Simulation summary

## zincblende gallium(III) arsenide [F-43m, #216], nickel interstitial (Ni(i)), charge 0
r2SCAN results
remark: such values missed their lab check; one k-point can split like atoms by about 0.3 eV
initial-state As 3d binding-energy shift from the perfect crystal (mean over 3 atoms 2.4 Å from the defect's centre): 0.01 eV
initial-state As 3d binding-energy shift from the perfect crystal (one atom 3.6 Å from the defect's centre): 0.01 eV
initial-state As 3d binding-energy shift from the perfect crystal (mean over 3 atoms 3.8 Å from the defect's centre): -0.02 eV
initial-state As 3d binding-energy shift from the perfect crystal (one atom 4.6 Å from the defect's centre): 0.04 eV

## reaction Ru(Cp)* + O* → Ru(cyclo[CCHCHCHCH])* + OH* on Ru(10-11)
harmonic transition-state theory on optB88-vdW//rev-vdW-DF2 results
remark: the same calculation in rev-vdW-DF2 missed its lab check on barriers; an adsorbate's ring lies on the surface, and has nearly left its metal
log10 of the backward rate constant in s⁻¹ (300 °C, per site at unit coverages): 3.7

## SiH2I2 adsorbed on Ni-terminated δ-Ni2Si(100) (axes b < a < c) precovered with 2.9 CH2CHCH2 per nm², 1.05 nm² cell
rev-vdW-DF2 results
remark: this method missed its lab check on clean surfaces; the layer rearranges into a higher form than its reference, and a lower one may exist; it may split as it lands; an adsorbate has partly split; an adsorbed state may be short-lived
change in adsorption energy from the clean surface (positive if weaker): 1.23 eV

## (111)-oriented SrZrO3/BaZrO3 perovskite superlattice, 1 and 1 cation planes in turn, stress-free
r2SCAN+rVV10 results
remark: not checked against measurements
energy relative to 0.5 perovskite SrZrO3 + 0.5 perovskite BaZrO3: 66.0 meV per formula unit

## BAs (F-43m) with a substitutional silicon concentration of 2.3×10²¹ cm⁻³ (6.25% of the arsenic sublattice), periodic array of neutral dopants, at the undoped r2SCAN lattice, no spin-orbit coupling
TASK on r2SCAN geometries results
remark: not checked against measurements
number of free holes per dopant: 1

## Zr(CH3CH(CH2)CH3)Cl3 adsorbed on Al-terminated D023-ZrAl3(110)
r2SCAN+rVV10//rev-vdW-DF2 results
remark: the same calculation in rev-vdW-DF2 missed its lab check
formation energy (against Zr(s), CH4(g), HCl(g) and H2(g)): -4.14 eV

## zinc-blende InP [F-43m], Be on In's site next to O on P's site, charge +2, Cs symmetry, further mode above the host's phonon bands: the 3rd highest of 4, largest on a P with 4 In as neighbours
r2SCAN results
harmonic wavenumber: 356 cm-1

## gas-phase ligand exchange via proton transfer ZrCl4 + (CH3)3CNH2 → Zr((CH3)3CNH)Cl3 + HCl
ωB97X-D3(BJ) results
reaction entropy at 298 K and 1 bar: -11.3 J/(mol K)
zero-point contribution to the reaction enthalpy: -14.0 kJ/mol

## gas-phase reaction MoCl4(NCMe)2 → MoCl3(NCMe)2 + Cl, NCMe: acetonitrile
a collision-limit estimate on ωB97M(2)//PBE0-D3(BJ) results
remark: not checked against measurements; a ground state's spin is unsure
log10 of an upper bound on the high-pressure rate constant in s⁻¹ (200 °C): -13.7
log10 of an upper bound on the high-pressure rate constant in s⁻¹ (300 °C): -8.3
log10 of an upper bound on the high-pressure rate constant in s⁻¹ (400 °C): -4.5

## α-cristobalite SiO2(101) with 4.9 F per nm², ligand transfer F* + GaCl3 → Cl* + GaFCl2, which hands Cl to a top Si atom (originally bonded to 3 O and 1 F), 1.63 nm² cell
r2SCAN+rVV10 results
zero-point correction to the activation barrier (from the adsorbed state): -0.02 eV
zero-point correction to the transition-state energy (relative to the separated reactants): 0.00 eV
zero-point correction to the adsorption energy before reaction: 0.01 eV
zero-point correction to the reaction energy (from the separated reactants to the separated products): -0.02 eV

## monoclinic HfO2(010) between Pt(111) electrodes, O vacancy (4.1 Å into the monoclinic HfO2(010) from the electrode's outer plane; nearest its centre are O at 0.5 Å, Hf at 1.9 Å and Hf at 2.2 Å) in a stack
PBEsol on r2SCAN geometries results
remark: atoms' shifts narrowly missed their lab check; one small model of the interface; atoms move off their sites; the defect has rebonded away from its first site
initial-state O 1s binding-energy shift caused by the defect (one atom 0.5 Å from the defect's centre): -0.01 eV
initial-state Hf 4f binding-energy shift caused by the defect (one atom 1.9 Å from the defect's centre): 0.46 eV
initial-state Hf 4f binding-energy shift caused by the defect (one atom 2.2 Å from the defect's centre): 0.49 eV
initial-state Hf 4f binding-energy shift caused by the defect (one atom 2.3 Å from the defect's centre): 0.16 eV
initial-state O 1s binding-energy shift caused by the defect (one atom 2.4 Å from the defect's centre): 0.19 eV
initial-state O 1s binding-energy shift caused by the defect (one atom 2.6 Å from the defect's centre, the lower in value of 2 sorts there): -0.13 eV

## cubic MgO (magnesia) [Fm-3m, #225], boron atom occupying a magnesium lattice site paired with a boron atom occupying a magnesium lattice site (B(Mg)–B(Mg)), charge +1, spin 1/2, about C2 symmetry, nucleus: Mg with 6 O at 2.00 to 2.15 Å and 1 B at 2.43 Å, 2.43 Å from the atom with the most spin, mean of 2 alike
DD-PBE0 on HSE06 geometries results
remark: this charge is never the stable one
quadrupole coupling eQVzz/h of ²⁵Mg: -5.51 MHz
net spin on the atom (in its Voronoi cell): 0.002 electrons

## zincite (zinc(II) oxide), silicon atom occupying a zinc lattice site paired with a silver atom occupying a zinc lattice site (Si(Zn)–Ag(Zn)), charge +1, C1 symmetry, local vibrational mode: the 2nd highest of 5
HSE06 at r2SCAN's lattice results
remark: its lab check passed, but had no case like this
harmonic wavenumber: 842 cm-1

## single Zn adatom on the Ag(100) surface
transition-state theory on r2SCAN+rVV10 results
remark: this method missed its lab check on barriers; the prefactor is assumed, and may be tenfold off
rate per path of exchange with a surface atom (25 °C): 11000 s⁻¹
rate per path of exchange with a surface atom (100 °C): 600000 s⁻¹
rate per path of exchange with a surface atom (250 °C): 5.6e+07 s⁻¹
rate per path of exchange with a surface atom (400 °C): 6.9e+08 s⁻¹

## monoclinic HfO2 [P21/c], Sr on Hf's site next to interstitial Cu, in its lowest form at each charge
DD-r2SCAN results
remark: not checked against measurements
relaxation volume (charge 0): 21.0 Å³

## gas-phase dissociative ionization e⁻ + TaO(OH)(OtBu)2 → Ta(OH)(OtBu)2 + O⁺ + 2 e⁻
PBE0-D3(BJ)//ωB97X-D3(BJ) results
remark: not checked against measurements
thermochemical threshold energy at 0 K: 21.76 eV

## the gas-phase silylation MoOCl3 + Si2Cl6 → MoO(SiCl3)Cl2 + SiCl4
ωB97M-V//ωB97X-D3(BJ) results
Eckart tunneling factor at the highest transition state (100 °C): 1
Eckart tunneling factor at the highest transition state (200 °C): 1
Eckart tunneling factor at the highest transition state (300 °C): 1
Eckart tunneling factor at the highest transition state (400 °C): 1

## amorphous 4:1:1 indium-gallium-zinc oxide, O atom (bonded to 3 In and 1 Zn; 3.84 Å from the defect) at an O vacancy holding one H (charge +1; as H on metal; the missing O was bonded to 3 In; nearest metals In at 2.1 Å, In at 2.2 Å, In at 2.9 Å, In at 3.7 Å and In at 3.7 Å)
r2SCAN results
remark: not checked against measurements; a learned potential made the glass; without the cell's charged background, about 0.2 eV higher per unit of positive charge; with the core hole its sign may differ
initial-state O 1s binding-energy shift (relative to its element's mean in the defect-free film): -0.07 eV
initial-state O 1s binding-energy shift (relative to the same atom without the defect): -0.01 eV

## SiO2 on the polar faces of 4H-SiC, C atom (bonded to 1 H at 1.08 Å and 3 Si at 1.86 to 1.87 Å; bonded to the added H; 3.9 Å into the 4H-SiC from the interface at the Si face (0001) of 4H-SiC) at a Si vacancy with added 3 H (charge 0; spin moment 1 μB; 3.1 Å into the 4H-SiC from the interface at the Si face (0001) of 4H-SiC) in a stack
r2SCAN ΔSCF on HSE06 geometries results
remark: atoms' shifts narrowly missed their lab check; one small model of the interface; the mean of any spin-split line
core-level C 1s binding-energy shift (relative to the same atom without the defect): 0.05 eV

## SiH3N(CH3)2 adsorbed on the Cl-precovered Si-terminated C54-TiSi2(111) surface (10.3 Cl/nm²), 1.36 nm² cell
r2SCAN+rVV10//rev-vdW-DF2 results
remark: the same calculation in rev-vdW-DF2 missed its lab check on clean surfaces; the surface itself rearranges; the layer rearranges into a lower form than its reference; it may split as it lands; the layer has a lower arrangement that the search missed; may include a further rebuilding of the surface
adsorption energy (negative if bound): -0.40 eV

## ordered Hf0.5Zr0.5O2 [Pc, #7], scandium atom occupying a hafnium lattice site paired with a magnesium atom occupying a hafnium lattice site (Sc(Hf)–Mg(Hf)), an ordered alloy, in its lowest form at each charge
DD-r2SCAN results
remark: not checked against measurements
relaxation volume (charge -1, Fermi level at the valence band top): 3.2 Å³
relaxation volume (charge -1, Fermi level at the conduction band bottom): 1.0 Å³
slope of the formation energy with tensile biaxial strain in the (001) plane (charge -1, Fermi level at the valence band top): 31 meV/%
slope of the formation energy with tensile strain under uniaxial stress along [100] (charge -1, Fermi level at the valence band top): 79 meV/%

## Mg-for-Hf substitution at the (010)-plane 180° ferroelectric domain wall in o-phase (Pca2_1) HfO2, with the tetragonal pattern kept and the polar layers in register, charge -2, defect at (0, 0, 0) of the non-polar parent's cell, one defect per 53 Å² of wall
r2SCAN on r2SCAN+rVV10 geometries results
remark: not checked against measurements; uncorrected for its images' field, which can attract the wall
binding energy to the wall (positive if they attract): 0.044 eV
size of its energy difference between the two domains: 0.001 eV

## gas-phase conversion of MoO2I2 to MoO2(SiCl3)I via silylation by SiHCl3 with release of HI
ωB97X-D3(BJ) results
remark: a species has a lower, rearranged form
reaction entropy at 298 K and 1 bar: -8.9 J/(mol K)
zero-point contribution to the reaction enthalpy: -9.3 kJ/mol

## hexagonal Ti2AlC [P63/mmc, #194], P bound to the Ti vacancy, P next to 5 Ti and 7 Al, one Al atom moved from its own site to a site of Ti
r2SCAN results
Bader charge of P: -1.59 e
Bader volume of P: 26.2 Å³

## O-site C with added H close to the a-HfO2/a-InGa3Zn2O8 interface, 1.9 Å into the amorphous InGa3Zn2O8 from interface 1
HSE06 results
remark: one site in one model; the passivant doesn't stay bonded at the defect
net spin moment (charge state +2): 1 μB
largest Hirshfeld spin of one atom, on C (charge state +2): 0.32 μB

## Ge (germanium) [Fd-3m, #227], ordered alloy with Al substituting for 1 of 16 Ge atoms, neutral Ge15Al cell of symmetry F-43m, in shear on (111) along [11-2], other stresses relaxed
r2SCAN results
volume change (at 1.4% shear strain): 0.0 %
volume change (at 3.5% shear strain): 0.0 %
volume change (at 7% shear strain): 0.0 %
volume change (at 10.5% shear strain): -0.1 %
volume change (at 14% shear strain): -0.2 %
volume change (at 17.5% shear strain): -0.5 %

## single cobalt adatom on Ta(110) whose surface layer is a quarter Ru
RPBE results
remark: not checked against measurements; may be too low, as the atom has already sunk at this saddle; the added element's arrangement is assumed
barrier for exchange with a surface atom: 0.663 eV

## a-InGaZnO4 at a low density of 5.53 g/cm³, In atom (bonded to 6 O; 3.59 Å from the defect) at an O vacancy with one H 3.2 Å away (charge -1; as H on metal; the missing O was bonded to 3 In and 1 Ga; the metals nearest to the vacant site are Zn at 1.4 Å, In at 1.8 Å, In at 2.3 Å, Ga at 3.0 Å and Ga at 3.5 Å)
r2SCAN results
remark: such values missed their lab check, which had only other elements; a learned potential made the glass; metals trap two of the electrons, and in HSE06 such forms are almost never as stable as charge +1; includes a lasting rearrangement of the glass
quadrupole coupling C_Q of ¹¹⁵In: -123 MHz
field-gradient asymmetry η: 0.26

## the aqueous cleavage of the Si-H bond of SiF3-H by F⁻ with NH4⁺, 3 further explicit waters, etchant at 1 mol/L, its parts already together, an alternative to the lowest path found, associative path
ωB97M-V/C-PCM//B3LYP-D4 results
remark: this method missed its lab check; rough, as a constrained structure stands in for a saddle
Gibbs energy barrier at 25 °C (largest rise from the reactants or any minimum reached first): 75.0 kJ/mol

## reaction chd* → cyclo[CH2CHCHCHCHCH]* + H* on Mo(110) precovered with 2.3 (EtCp) per nm², 1.75 nm² cell, chd: 1,3-cyclohexadiene
optB88-vdW//rev-vdW-DF2 results
remark: the same calculation in rev-vdW-DF2 missed its lab check on clean surfaces' barriers; the clean surface's cell may differ in width
energy of the transition state less that on the clean surface, both relative to the gas: 1.45 eV

## 3C-silicon carbide [F-43m, #216], gold atom occupying a silicon lattice site (Au(Si)), 3C polytype, charge -2, spin 1/2, about Cs symmetry, nucleus: C with 3 Si at 1.82 to 1.84 Å and 1 Au at 2.14 Å, with the most spin
DD-PBE0 on HSE06 geometries results
isotropic ¹³C hyperfine coupling a: 31.0 MHz
axial ¹³C hyperfine coupling b (A∥ = a + 2b): 27.2 MHz
net spin on the atom (in its Voronoi cell): 0.282 electrons

## gaseous GaH2(hmds), name: (bis(trimethylsilyl)amido)dihydridogallium
ωB97X-D3(BJ) results
Hirshfeld charge on the Ga atom: 0.46 e
Hirshfeld charge on each lone H on the central Ga: -0.12 e
Hirshfeld charge on the bis(trimethylsilyl)amido ligand: -0.22 e